First-principles data

| formula | symmetry | case | theory | remark | result |
|---|---|---|---|---|---|
| InGaZnO4 (indium gallium zinc oxide) | P2/m | substitutional Se on the O site, cation-ordered structure, O site coordinated by 1 Ga + 3 In, average distance 2.15 Å, total magnetic moment 0 μB for q = +6 and 1 μB for q = +5, metastable configuration for q = +6 | DD-r²SCAN | it has rearranged away from the named sites; the same atoms are lower as another defect; a lower electronic state was found; one charge is never the lowest (negative U); an unsure charge correction; one vibration describes it poorly; such barriers missed their lab check, and real ones can be far lower | classical activation energy for hole capture at charge +5, from the CC diagram 0.37 eV |
| Mg and Hf co-doped wurtzite GaN (8.33% and 8.33% of cation sites, respectively) | - | stress-free, Ga40Mg4Hf4N48 SQS supercell, one configuration | r²SCAN+rVV10 | - | mean Bader charge on Ga atoms 1.66 e; mean Bader charge on Mg atoms 1.70 e; mean Bader charge on Hf atoms 2.33 e; mean Bader charge on N atoms -1.72 e |
| clean W(110) | - | ordered monolayer of the phosphonic acid C12H27O3P (R-PO(OH)2 → RPO3* + H2, R = dodecyl), areal density 4.04 nm⁻², 2-molecule supercell | rev-vdW-DF2 | this kind of calculation missed its lab check; such tilts were far too large | average inclination of the tails to the substrate normal 43.5 degrees |
| electron-attachment-induced cleavage of vapor-phase SeO2Cl into neutral SeO2 and the atomic chlorine anion | - | - | r²SCAN-D4//ωB97X-D3(BJ) | not checked against measurements | thermodynamic threshold energy at 0 K -2.63 eV |